First-principles data

At the SOGGA level, Ba2UMnS4O2 (space group I4/mmm) (remark: doubtful: the cell and its end members may not have kept one structure) shows an E_mix (ref. Ba2UMnO6 and Ba2UMnS6, both Fm-3m) of -50.17 meV per atom.